First-principles data

Compound, Symmetry, System, Theory, Result
rutile RhO₂, -, at 3 GPa, DFT-r2SCAN, ρλ along the c-axis 12.22 10⁻¹⁶ Ω m²
CuAl₂, P4/mmm, -, DFT-r2SCAN, ρλ along the c-axis 8.138 10⁻¹⁶ Ω m²
Pt2Al3, P-3m1, +0.5% uniaxial strain along [0001], DFT-PBEsol, ρλ along the c-axis 27.37 10⁻¹⁶ Ω m²; total energy per atom referenced to zero strain 0.312 meV per atom; tension-positive uniaxial stress 1.270 GPa
TaVWC₂, R3m, on the lattice of HfVWC2, DFT-PBEsol, ρλ along the c-axis 6.780 10⁻¹⁶ Ω m²